Simulation summary

Calculations on praseodymium disilicide (I4_1/amd, No. 141) with GGA-PBE yield a density ρ of 5.16 g cm⁻³, a ΔE vs. competing phases of 8 meV per atom and an electronic DOS g(E_F) of 0.52 per eV per atom. When PrSi2 (I41/amd) is measured, the density is 5.46 g/cm³ (tetragonal, 298 K).

With GGA-PBE, we obtain for MnPdAs (F-43m, No. 216) a density ρ of 7.31 g cm⁻³, a ΔE vs. competing phases of 122 meV per atom, a cohesive energy of the solid of 3.70 eV per atom and an electronic DOS g(E_F) of 0.29 per eV per atom.

With GGA-PBE, we obtain for Sm2SCl4 (C2/c, No. 15) a density ρ of 4.53 g cm⁻³ and a ΔE vs. competing phases of 14 meV per atom.

Calculations on Zr5ZnSb3 (P63/mcm) with r²SCAN yield a density ρ of 7.80 g cm⁻³, a cohesive energy of the solid of 4.99 eV per atom and an electronic DOS g(E_F) of 0.42 per eV per atom.

With r²SCAN, we obtain for Ni3Ge2P (Cmcm, No. 63) a density ρ of 7.37 g cm⁻³, a ΔE vs. competing phases of 16 meV per atom, a cohesive energy of the solid of 4.51 eV per atom and an electronic DOS g(E_F) of 0.48 per eV per atom.

With r2SCAN+U, we obtain for cubic perovskite CsVF3 a density ρ of 5.09 g cm⁻³ and a ΔE vs. competing phases of 11 meV per atom.

Calculations on half-Heusler LiMgSb with r²SCAN yield a density ρ of 3.48 g cm⁻³, a ΔE vs. competing phases of -85 meV per atom and a cohesive energy of the solid of 2.64 eV per atom.

Calculations on Hf4Ag3 (I4/mmm, No. 139) with r²SCAN yield a density ρ of 12.39 g cm⁻³, a ΔE vs. competing phases of 18 meV per atom, a cohesive energy of the solid of 4.96 eV per atom and an electronic DOS g(E_F) of 0.52 per eV per atom.

Calculations on LaPt4Cd (F-43m) with r²SCAN yield a density ρ of 15.17 g cm⁻³, a ΔE vs. competing phases of -68 meV per atom, a cohesive energy of the solid of 5.52 eV per atom and an electronic DOS g(E_F) of 0.37 per eV per atom.

With r²SCAN, we obtain for LiVH4 (P4/mmm, No. 123) (spin polarization neglected) a density ρ of 2.67 g cm⁻³, a cohesive energy of the solid of 2.81 eV per atom and an electronic DOS g(E_F) of 0.11 per eV per atom.

Calculations on RbLu2F7 (P4/mbm) with GGA-PBE yield a density ρ of 5.85 g cm⁻³, a ΔE vs. competing phases of 63 meV per atom and a cohesive energy of the solid of 5.48 eV per atom.

With r2SCAN+rVV10, we obtain for CaGdAgS3 (C2/m, No. 12) a density ρ of 5.03 g cm⁻³ and a ΔE vs. competing phases of 27 meV per atom.

Calculations on Rb2MnPdF6 (P4/mmm) with r2SCAN+U yield a density ρ of 4.77 g cm⁻³ and a ΔE vs. competing phases of 44 meV per atom.

With r2SCAN+rVV10, we obtain for KCaBi (P4/nmm) a density ρ of 3.99 g cm⁻³, a ΔE vs. competing phases of 9 meV per atom and a cohesive energy of the solid of 2.76 eV per atom.

With r2SCAN+D4, we obtain for chalcopyrite cadmium germanium phosphide (I-42d, No. 122) a density ρ of 4.62 g cm⁻³ and a ΔE vs. competing phases of -22 meV per atom. As measured, CdGeP2 (I-42d) has a density of 4.48 g/cm³ (chalcopyrite).

Calculations on CsPb2I4Cl (I4/mcm, No. 140) with r2SCAN+rVV10 yield a density ρ of 5.95 g cm⁻³, a ΔE vs. competing phases of 17 meV per atom and a cohesive energy of the solid of 2.91 eV per atom.

Calculations on TlFe3Te3 (P2_1/m, No. 11) with r²SCAN yield a density ρ of 7.35 g cm⁻³, a ΔE vs. competing phases of 43 meV per atom, a cohesive energy of the solid of 3.40 eV per atom and an electronic DOS g(E_F) of 0.67 per eV per atom.

With r²SCAN, we obtain for La3FeSb6 (C2/m, No. 12) a density ρ of 6.78 g cm⁻³, a ΔE vs. competing phases of 38 meV per atom, a cohesive energy of the solid of 4.07 eV per atom and an electronic DOS g(E_F) of 0.29 per eV per atom.

With r2SCAN+U, we obtain for ZnFeSn2O6 (P1, No. 1) a density ρ of 6.52 g cm⁻³ and a ΔE vs. competing phases of 42 meV per atom.

Calculations on Hf2Ni2Sn (P42/mnm) with r²SCAN yield a density ρ of 11.86 g cm⁻³, a ΔE vs. competing phases of 30 meV per atom, a cohesive energy of the solid of 5.64 eV per atom and an electronic DOS g(E_F) of 0.43 per eV per atom.

With r²SCAN, we obtain for Li2Fe2TeSe3 (C2, No. 5) a density ρ of 4.15 g cm⁻³, a ΔE vs. competing phases of 36 meV per atom and a cohesive energy of the solid of 3.50 eV per atom.

With r2SCAN+rVV10, we obtain for NbS2Cl2 (C2/m, No. 12) a density ρ of 3.50 g cm⁻³, a ΔE vs. competing phases of -58 meV per atom and a cohesive energy of the solid of 4.39 eV per atom. Measurements on it find a density of 3.45 g/cm³ (monoclinic, X-ray density).

With r²SCAN, we obtain for SrNbS2 (C2/c, No. 15) a density ρ of 4.75 g cm⁻³ and a cohesive energy of the solid of 5.08 eV per atom.

With GGA-PBE, we obtain for Li2MoO4 (Pmn21) a density ρ of 2.92 g cm⁻³, a ΔE vs. competing phases of 34 meV per atom and a cohesive energy of the solid of 5.32 eV per atom. In the lab, Li2MoO4 (R-3) shows a density of 3.03 g/cm³ (single crystal).